| compound | system | functional | remark | result |
|---|---|---|---|---|
| aqueous equilibrium [TaO(OH)3(H2O)2] + HSO3⁻ + H⁺ ⇌ [Ta(SO3)(OH)3(H2O)] + 2 H2O | ligand, in any protonation state: sulfite | PBE0-D3(BJ)/SMD//B3LYP-D4 with 12 explicit outer waters | not checked against measurements, and ωB97M-V/SMD's mean absolute error on binding constants is 1.8 log units | log10 equilibrium constant (25 °C) 6.6 |
| aqueous equilibrium [NbO(OH)4(H2O)]⁻ + H3PO4 ⇌ [NbO(HPO4)(OH)2(H2O)]⁻ + 2 H2O | ligand, in any protonation state: phosphate | ωB97M-V/SMD//B3LYP-D4 with no outer waters | not checked against measurements, and ωB97M-V/SMD's mean absolute error on binding constants is 8.1 log units | log10 equilibrium constant (25 °C) 14.2; ΔrG⦵(25 °C) -80.8 kJ/mol |
| the aqueous equilibrium [Ta(C2O4)(OH)3(H2O)] + C2H2O4 ⇌ [TaO(C2HO4)(C2O4)(H2O)2] + H2O | ligand, in any protonation state: oxalate | ωB97M-V/SMD//B3LYP-D4 with no outer waters | not checked against measurements, and ωB97M-V/SMD's mean absolute error on binding constants is 8.1 log units | log10 equilibrium constant (25 °C) -3.0; ΔrG⦵(25 °C) 17.1 kJ/mol |
| the aqueous equilibrium [WO2(OH)2(H2O)2] + C2H4O2 ⇌ [WO2(C2H4O2)(OH)2(H2O)] + H2O | ligand, in any protonation state: acetate | r²SCAN-D4/SMD//B3LYP-D4 with no outer waters | not checked against measurements, and ωB97M-V/SMD's mean absolute error on binding constants is 8.1 log units | log10 equilibrium constant (25 °C) 0.8 |
| reaction of [VO(O₂)(OH)(H₂O)₃] with H₂O₂ in water to give [VO(HO₂)(O₂)(H₂O)] and 3 H₂O | ligand, in any protonation state: peroxide | ωB97M-V/SMD//B3LYP-D4 with no outer waters | not checked against measurements, and ωB97M-V/SMD's mean absolute error on binding constants is 8.1 log units | log10 equilibrium constant (25 °C) 8.1; ΔrG⦵(25 °C) -46.3 kJ/mol |
| aqueous equilibrium [TeO(OH)5]⁻ + C6H8O7 ⇌ [Te(C6H5O7)(OH)4]⁻ + 2 H2O | ligand, in any protonation state: citrate | PBE0-D3(BJ)/SMD//B3LYP-D4 with no outer waters | not checked against measurements, and ωB97M-V/SMD's mean absolute error on binding constants is 8.1 log units | log10 equilibrium constant (25 °C) 8.4 |
| reaction of [NbO(OH)₃(H₂O)₂] with C₆H₆O₂ in water to give [NbO(C₆H₅O₂)(OH)₂(H₂O)] and 2 H₂O | ligand, in any protonation state: catecholate | ωB97M-V/C-PCM//B3LYP-D4 with no outer waters | not checked against measurements, and ωB97M-V/SMD's mean absolute error on binding constants is 8.1 log units | log10 equilibrium constant (25 °C) 2.0 |
| reaction of [WO₂(OH)₂(H₂O)₂] with H₄SiO₄ in water to give [WO₂(H₃SiO₄)(OH)(H₂O)₂] and H₂O | ligand, in any protonation state: silicate | r²SCAN-D4/SMD//B3LYP-D4 with no outer waters | not checked against measurements, and ωB97M-V/SMD's mean absolute error on binding constants is 8.1 log units | log10 equilibrium constant (25 °C) 1.7 |
| aqueous conversion of [MoO₄]²⁻ to [MoO₂(C₄H₃O₆)(OH)(H₂O)]²⁻ by uptake of one neutral C₄H₆O₆ molecule | ligand, in any protonation state: L-tartrate | r²SCAN-D4/SMD//B3LYP-D4 with no outer waters | not checked against measurements, and ωB97M-V/SMD's mean absolute error on binding constants is 8.1 log units | log10 equilibrium constant (25 °C) 11.4 |
| aqueous equilibrium [SbCl3(OH)]⁻ + Cl⁻ + H⁺ ⇌ [SbCl4(H2O)]⁻ | - | PBE0-D3(BJ)/SMD//B3LYP-D4 with no outer waters and a literature proton hydration energy | not checked against measurements, and ωB97M-V/SMD's mean absolute error on binding constants is 8.1 log units | log10 equilibrium constant (25 °C) 6.5 |
| aqueous equilibrium [VOF(OH)2] + HF + H2O ⇌ [VOF2(OH)(H2O)2] | - | LC-ωPBE-D3(BJ)/SMD//B3LYP-D4 with no outer waters | not checked against measurements, and ωB97M-V/SMD's mean absolute error on binding constants is 8.1 log units | log10 equilibrium constant (25 °C) 0.8 |
| reaction of [ReO₂F₃(H₂O)] with HF in water to give [ReO₂F₃(HF)] and H₂O | - | ωB97M-V/SMD//B3LYP-D4 with no outer waters | not checked against measurements, and ωB97M-V/SMD's mean absolute error on binding constants is 8.1 log units | log10 equilibrium constant (25 °C) -7.8; ΔrG⦵(25 °C) 44.3 kJ/mol |
| reaction of [WO₂(OH)₂(H₂O)₂] with C₄H₆O₆ in water to give [WO(C₄H₄O₆)(OH)₂(H₂O)] and 2 H₂O | ligand, in any protonation state: L-tartrate | PBE0-D3(BJ)/SMD//B3LYP-D4 with no outer waters | not checked against measurements, and ωB97M-V/SMD's mean absolute error on binding constants is 8.1 log units | log10 equilibrium constant (25 °C) 5.0 |
| reaction of [Ti(OH)₄(H₂O)₂] with C₃H₇NO₃ in water to give [Ti(C₃H₆NO₃)(OH)₃(H₂O)] and 2 H₂O | ligand, in any protonation state: L-serinate | LC-ωPBE-D3(BJ)/SMD//B3LYP-D4 with no outer waters | not checked against measurements, and ωB97M-V/SMD's mean absolute error on binding constants is 8.1 log units | log10 equilibrium constant (25 °C) 9.5 |
| the aqueous equilibrium [B(OH)4]⁻ + H3PO4 ⇌ [B(HPO4)(OH)2]⁻ + 2 H2O | ligand, in any protonation state: phosphate | ωB97M-V/C-PCM//B3LYP-D4 with no outer waters | not checked against measurements, and ωB97M-V/SMD's mean absolute error on binding constants is 8.1 log units | log10 equilibrium constant (25 °C) 14.0 |
| the aqueous equilibrium [MoOF5]⁻ + HF ⇌ [MoF6(OH)]⁻ | - | LC-ωPBE-D3(BJ)/SMD//B3LYP-D4 with no outer waters | not checked against measurements, and ωB97M-V/SMD's mean absolute error on binding constants is 8.1 log units | log10 equilibrium constant (25 °C) -21.2 |
| aqueous equilibrium [NbO(OH)4(H2O)]⁻ + C4H6O6 ⇌ [NbO(C4H4O6)(OH)2]⁻ + 3 H2O | ligand, in any protonation state: L-tartrate | ωB97M-V/SMD//B3LYP-D4 with 12 explicit outer waters | not checked against measurements, and ωB97M-V/SMD's mean absolute error on binding constants is 1.8 log units | log10 equilibrium constant (25 °C) 8.8; ΔrG⦵(25 °C) -50.1 kJ/mol |
| reaction of [Ti(OH)₄(H₂O)₂] with C₃H₇NO₂ in water to give [Ti(C₃H₆NO₂)(OH)₃(H₂O)] and 2 H₂O | ligand, in any protonation state: L-alaninate | ωB97M-V/C-PCM//B3LYP-D4 with no outer waters | not checked against measurements, and ωB97M-V/SMD's mean absolute error on binding constants is 8.1 log units | log10 equilibrium constant (25 °C) 11.2 |
| reaction of [Zr(OH)₄(H₂O)₂] with NO₃⁻ and H⁺ in water to give [Zr(NO₃)(OH)₃(H₂O)₂] and H₂O | ligand, in any protonation state: nitrate | PBE0-D3(BJ)/SMD//B3LYP-D4 with no outer waters and a literature proton hydration energy | not checked against measurements, and ωB97M-V/SMD's mean absolute error on binding constants is 8.1 log units | log10 equilibrium constant (25 °C) 6.3 |
| aqueous equilibrium [MoO3(OH)]⁻ + H3PO4 + H2O ⇌ [MoO2(HPO4)(OH)(H2O)2]⁻ | ligand, in any protonation state: phosphate | DLPNO-CCSD(T)/CBS//B3LYP-D4 plus ωB97M-V/SMD solvation with no outer waters | not checked against measurements, and ωB97M-V/SMD's mean absolute error on binding constants is 8.1 log units | log10 equilibrium constant (25 °C) 0.6 |
| reaction of [As(OH)₃] with C₂H₄O₂ in water to give [As(C₂H₃O₂)(OH)₂] and H₂O | ligand, in any protonation state: acetate | ωB97M-V/C-PCM//B3LYP-D4 with no outer waters | not checked against measurements, and ωB97M-V/SMD's mean absolute error on binding constants is 8.1 log units | log10 equilibrium constant (25 °C) -3.0 |
| complexation of [SnCl₂(OH)₂(H₂O)₂] by Cl⁻ in water that consumes H⁺ and yields [SnCl₃(OH)(H₂O)₂] plus H₂O | - | ωB97M-V/SMD//B3LYP-D4 with 12 explicit outer waters plus a DLPNO-CCSD(T) correction found without them | not checked against measurements, and ωB97M-V/SMD's mean absolute error on binding constants is 1.8 log units | log10 equilibrium constant (25 °C) 4.7 |
| reaction [MoO₂(OH)₂(H₂O)] + C₆H₆O ⇌ [MoO₂(C₆H₅O)(OH)(H₂O)₂] in aqueous solution | ligand, in any protonation state: phenolate | LC-ωPBE-D3(BJ)/SMD//B3LYP-D4 with no outer waters | not checked against measurements, and ωB97M-V/SMD's mean absolute error on binding constants is 8.1 log units | log10 equilibrium constant (25 °C) -3.0 |
| the aqueous equilibrium [BF2(OH)2]⁻ + HF ⇌ [BF3(OH)]⁻ + H2O | - | LC-ωPBE-D3(BJ)/SMD//B3LYP-D4 with no outer waters | not checked against measurements, and ωB97M-V/SMD's mean absolute error on binding constants is 8.1 log units | log10 equilibrium constant (25 °C) 8.6 |